Q: What does r²SCAN+rVV10 give for a surface Ru atom (bonded to 9 Ru, and to C of the adsorbate; 0.1 Å above the adsorbate-free surface's top heavy atom) beside the adsorbed product of the step Ni(CO)4 → Ni(CO)3* + CO* on adsorbate-free Ru(0001) (areal coverage of 0.99 per square nanometer) (remark: the product may have lower forms)?
A: The shortest bond length Ru-Ru is 2.69 Å, the longest bond length Ru-Ru is 2.72 Å and the bond length Ru-C (to the adsorbate) is 1.88 Å.